DFT results

| crystal | case | functional | remark | result |
|---|---|---|---|---|
| W(110), with half a layer of O in threefold hollows (2×1) | MoCl5 adsorbed on a full inhibitor layer of butanethiol (bound by BuSH → C4H9S* + ½ H2; 5.3 per nm²), 1.70 nm² cell | transition-state theory on rev-vdW-DF2//r²SCAN+rVV10 | not checked against measurements; each molecule is taken to wait as the bound ion; the adsorbed precursor is ionized, so this holds only at about one per cell; with estimated vibrations | activation energy of non-dissociative desorption at 400 °C (Arrhenius) 0.99 eV; log10 k_des (k_des in s⁻¹) for desorption of the intact molecule at 250 °C 7.2; log10 k_des (k_des in s⁻¹) for desorption of the intact molecule at 400 °C 9.4; log10 k_des (k_des in s⁻¹) for desorption of the intact molecule at 550 °C 10.7 |
| amorphous HfO2 with 6.7 OH per 100 Å² of surface | trimethylgallium adsorbed on a full inhibitor layer of (dimethylamino)trimethylsilane (bound by SiMe3(NMe2) + H* → SiC3H9* + C2H7N; 2.5 per nm²), less one molecule per cell,, 1.19 nm² cell | transition-state theory on rev-vdW-DF2//r²SCAN+rVV10 | not checked against measurements; one patch of a glass that a learned potential made; with estimated vibrations | activation energy of non-dissociative desorption at 250 °C (Arrhenius) 0.81 eV; log10 k_des (k_des in s⁻¹) for desorption of the intact molecule at 150 °C 10.0; log10 k_des (k_des in s⁻¹) for desorption of the intact molecule at 250 °C 11.8; log10 k_des (k_des in s⁻¹) for desorption of the intact molecule at 350 °C 13.1 |
| clean TiN(100) surface | dicarbonyl(cyclopentadienyl)(ethyl)ruthenium adsorbed on a full inhibitor layer of acetic acid (bound by AcOH → C2H3O2* + ½ H2; 5.6 per nm²), less one molecule per cell,, 1.78 nm² cell | transition-state theory on optB88-vdW//r²SCAN+rVV10 | not checked against measurements; with estimated vibrations | activation energy of non-dissociative desorption at 250 °C (Arrhenius) 1.25 eV; log10 k_des (k_des in s⁻¹) for desorption of the intact molecule at 150 °C 3.1; log10 k_des (k_des in s⁻¹) for desorption of the intact molecule at 250 °C 5.9; log10 k_des (k_des in s⁻¹) for desorption of the intact molecule at 350 °C 7.8 |
| Ru(0001)-(2×2)-O (0.25 ML, hcp sites) | MoCl5 adsorbed on a full inhibitor layer of (dimethylamino)trimethylsilane (bound by SiMe3(NMe2) → SiC3H9* + C2H6N*; 1.1 per nm²), 1.76 nm² cell | transition-state theory on rev-vdW-DF2//r²SCAN+rVV10 | not checked against measurements; the inhibitors move aside, over an unknown barrier; with estimated vibrations | activation energy of non-dissociative desorption at 400 °C (Arrhenius) 3.44 eV; log10 k_des (k_des in s⁻¹) for desorption of the intact molecule at 250 °C -14.4; log10 k_des (k_des in s⁻¹) for desorption of the intact molecule at 400 °C -7.0; log10 k_des (k_des in s⁻¹) for desorption of the intact molecule at 550 °C -2.3 |